{"formula": "single Ru atom on free-standing graphene with a six-atom vacancy (one ring removed) whose 6 edge atoms are substituted by N", "case": "most stable binding configuration", "xc": "r2SCAN+rVV10", "perpendicular distance from the mid-plane of the sheet [Å]": 0.00, "Bader charge on the Ru atom [e]": 0.91, "minimum Ru–N separation [Å]": 2.00}
{"formula": "free-standing h-BN monolayer with one B vacancy and one Pd adatom, at 4% biaxial tensile strain", "case": "at the saddle point for penetration through the sheet", "xc": "r2SCAN+rVV10", "perpendicular distance from the mid-plane of the sheet [Å]": 0.00, "Bader charge on the Pd atom [e]": 0.81, "μ_Pd (Hirshfeld) [μ_B]": 0.43, "N↑ − N↓ [μ_B]": 1, "minimum Pd–N separation [Å]": 1.88, "deformation energy of the sheet [eV]": 0.58}
{"formula": "one Bi atom on free-standing graphene with a divacancy whose 4 rim atoms are replaced by N and O in turn", "case": "where it lands", "xc": "r2SCAN+rVV10", "remark": "this method missed its lab check", "perpendicular distance from the mid-plane of the sheet [Å]": 2.06}
{"formula": "Ru adatom on free-standing 1H-WS2 monolayer with a WS_6 vacancy, one W removed with all six nearest S", "case": "at the site where it adsorbs", "xc": "r2SCAN+rVV10", "remark": "this method missed its lab check", "perpendicular distance from the mid-plane of the sheet [Å]": 0.00}
{"formula": "one copper atom on an unsupported, defect-free monolayer of 1H-MoS2", "case": "at the saddle point for penetration through the sheet", "xc": "r2SCAN+rVV10", "perpendicular distance from the mid-plane of the sheet [Å]": 0.00, "Bader charge on the Cu atom [e]": 0.32, "μ_Cu (Hirshfeld) [μ_B]": 0.12, "N↑ − N↓ [μ_B]": 1, "minimum Cu–Mo separation [Å]": 2.21, "minimum Cu–S separation [Å]": 2.36}
{"formula": "single Co atom on free-standing graphene with a four-atom hole made by removing one C and the three atoms bonded to it, whose 6 rim atoms each carry one H", "case": "at the site where it adsorbs", "xc": "r2SCAN+rVV10", "remark": "this method missed its lab check", "perpendicular distance from the mid-plane of the sheet [Å]": 1.18}
{"formula": "one magnesium atom on an unsupported, defect-free monolayer of 1H-MoTe2", "case": "at the saddle point for penetration through the sheet", "xc": "r2SCAN+rVV10", "perpendicular distance from the mid-plane of the sheet [Å]": 2.44, "Bader charge on the Mg atom [e]": 1.55, "μ_Mg (Hirshfeld) [μ_B]": 0.04, "N↑ − N↓ [μ_B]": 0, "minimum Mg–Te separation [Å]": 2.56, "minimum Mg–Mo separation [Å]": 2.94}
{"formula": "one potassium atom on an unsupported, defect-free monolayer of 1H-NbS2", "case": "at the site where it adsorbs", "xc": "rev-vdW-DF2", "remark": "the same calculation in r2SCAN+rVV10 missed its lab check", "perpendicular distance from the mid-plane of the sheet [Å]": 3.92}
{"formula": "one hafnium atom on a free-standing graphene sheet with a single carbon vacancy", "case": "at the site where it adsorbs", "xc": "r2SCAN+rVV10", "remark": "this method missed its lab check", "perpendicular distance from the mid-plane of the sheet [Å]": 1.52}
{"formula": "lone tantalum atom on a free-standing one-layer 1H-MoS2 membrane with a small pore of two neighbouring missing S columns", "case": "most stable binding configuration", "xc": "r2SCAN+rVV10", "remark": "a lower state that displaces an atom of the sheet isn't counted", "perpendicular distance from the mid-plane of the sheet [Å]": 0.23, "Bader charge on the Ta atom [e]": 1.38, "μ_Ta (Hirshfeld) [μ_B]": 0.01, "N↑ − N↓ [μ_B]": 1, "minimum Ta–S separation [Å]": 2.43, "minimum Ta–Mo separation [Å]": 2.47}
{"formula": "one Sb atom on substrate-free monolayer 1H-TaS2 with one vacant Ta site", "case": "most stable binding configuration", "xc": "rev-vdW-DF2", "perpendicular distance from the mid-plane of the sheet [Å]": 0.00, "Bader charge on the Sb atom [e]": 1.23, "μ_Sb (Hirshfeld) [μ_B]": 0.00, "N↑ − N↓ [μ_B]": 0, "minimum Sb–S separation [Å]": 2.61, "minimum Sb–Ta separation [Å]": 3.44}
{"formula": "one He atom on free-standing pristine monolayer 1T-PtSe2", "case": "at the transition state for permeation", "xc": "r2SCAN+rVV10", "remark": "bonds of the sheet break open", "perpendicular distance to the sheet mid-plane [Å]": 0.34, "He Bader charge [e]": -0.07, "nearest-neighbour He(guest)–Pt(sheet) separation [Å]": 2.03, "pore expansion ⟨Δr∥⟩ (mean in-plane displacement of the nearest atoms, positive away from the guest) [Å]": 0.10, "maximum atomic displacement Δr_max within the membrane [Å]": 0.91, "sheet deformation energy [eV]": 1.92}
{"formula": "one yttrium atom on an unsupported, defect-free monolayer of 1H-NbS2", "case": "at the site where it adsorbs", "xc": "rev-vdW-DF2", "remark": "the same calculation in r2SCAN+rVV10 missed its lab check", "perpendicular distance from the mid-plane of the sheet [Å]": 2.92}
{"formula": "one Cd atom on free-standing graphene with a Stone-Wales defect", "case": "at the saddle point for penetration through the sheet", "xc": "r2SCAN+rVV10", "remark": "the atom heals the defect", "perpendicular distance from the mid-plane of the sheet [Å]": 0.11, "Bader charge on the Cd atom [e]": 0.95, "μ_Cd (Hirshfeld) [μ_B]": 0.00, "N↑ − N↓ [μ_B]": 0, "minimum Cd–C separation [Å]": 1.97, "deformation energy of the sheet [eV]": 8.74}
{"formula": "single Re atom on free-standing ML 1H-WS2 with one empty S column", "case": "at the site where it adsorbs", "xc": "r2SCAN+rVV10", "remark": "this method missed its lab check", "perpendicular distance from the mid-plane of the sheet [Å]": 1.95}
{"formula": "one Mo atom on free-standing pristine graphene, at 4% biaxial tension", "case": "where it lands", "xc": "r2SCAN+rVV10", "remark": "this method missed its lab check", "perpendicular distance from the mid-plane of the sheet [Å]": 2.42}
{"formula": "single Zr adatom on suspended graphene containing a divacancy with its 4 edge atoms alternately replaced by N and O", "case": "most stable binding configuration", "xc": "r2SCAN+rVV10", "perpendicular distance from the mid-plane of the sheet [Å]": 0.34, "Bader charge on the Zr atom [e]": 2.23, "μ_Zr (Hirshfeld) [μ_B]": 0.00, "N↑ − N↓ [μ_B]": 0, "minimum Zr–O separation [Å]": 1.97, "minimum Zr–N separation [Å]": 2.10}
{"formula": "one Na atom on free-standing graphene with a single C vacancy, at 2% biaxial tension", "case": "where it lands", "xc": "r2SCAN+rVV10", "remark": "this method missed its lab check", "perpendicular distance from the mid-plane of the sheet [Å]": 1.92}
{"formula": "one Li atom on free-standing monolayer h-BN with a six-atom hole (one ring)", "case": "where it lands", "xc": "r2SCAN+rVV10", "remark": "this method missed its lab check", "perpendicular distance from the mid-plane of the sheet [Å]": 0.01}
{"formula": "Cs (single atom) / free-standing pristine 1L 1T-HfS2", "case": "at the saddle point for penetration through the sheet", "xc": "r2SCAN+rVV10", "perpendicular distance from the mid-plane of the sheet [Å]": 0.20, "Bader charge on the Cs atom [e]": 0.71, "minimum Cs–Hf separation [Å]": 2.89, "minimum Cs–S separation [Å]": 2.91, "deformation energy of the sheet [eV]": 6.01}
{"formula": "Zr (single atom) / free-standing pristine 1L 1T-PtSe2", "case": "most stable binding configuration", "xc": "r2SCAN+rVV10", "perpendicular distance from the mid-plane of the sheet [Å]": 0.30, "Bader charge on the Zr atom [e]": 1.99, "μ_Zr (Hirshfeld) [μ_B]": 0.00, "N↑ − N↓ [μ_B]": 0, "minimum Zr–Pt separation [Å]": 2.51, "minimum Zr–Se separation [Å]": 2.58}
{"formula": "In adatom on substrate-free graphene with a nanopore of four missing atoms (one C and its three nearest neighbours)", "case": "at the site where it adsorbs", "xc": "r2SCAN+rVV10", "remark": "this method missed its lab check", "perpendicular distance from the mid-plane of the sheet [Å]": 2.39}
{"formula": "single Ag adatom on free-standing pristine monolayer h-BN under 4% biaxial tensile strain", "case": "at the site where it adsorbs", "xc": "r2SCAN+rVV10", "remark": "this method missed its lab check", "perpendicular distance from the mid-plane of the sheet [Å]": 2.64}
{"formula": "one Sc atom on free-standing monolayer h-BN with a single B vacancy", "case": "where it lands", "xc": "r2SCAN+rVV10", "remark": "this method missed its lab check", "perpendicular distance from the mid-plane of the sheet [Å]": 1.36}
{"formula": "one gallium atom on an unsupported, defect-free monolayer of 1H-NbS2", "case": "at the saddle point for penetration through the sheet", "xc": "rev-vdW-DF2", "perpendicular distance from the mid-plane of the sheet [Å]": 0.73, "Bader charge on the Ga atom [e]": 0.73, "μ_Ga (Hirshfeld) [μ_B]": 0.00, "N↑ − N↓ [μ_B]": 0, "minimum Ga–S separation [Å]": 2.19, "minimum Ga–Nb separation [Å]": 2.58}
{"formula": "isolated Pt atom on substrate-free 1T-PtS2 single layer with a cross-layer S vacancy pair on nearest-neighbour top and bottom sites", "case": "at the site where it adsorbs", "xc": "r2SCAN+rVV10", "remark": "this method missed its lab check", "perpendicular distance from the mid-plane of the sheet [Å]": 1.52}
{"formula": "one Ne atom on free-standing monolayer 1H-WS2 with two S vacancies, one in each face and as close as they can be", "case": "at the equilibrium physisorption geometry", "xc": "r2SCAN+rVV10", "perpendicular distance to the sheet mid-plane [Å]": 3.62, "in-plane distance from the defect centre [Å]": 0.06, "Ne Bader charge [e]": -0.02, "nearest-neighbour Ne(guest)–W(sheet) separation [Å]": 3.95, "nearest-neighbour Ne(guest)–S(sheet) separation [Å]": 3.65, "maximum atomic displacement Δr_max within the membrane [Å]": 0.00}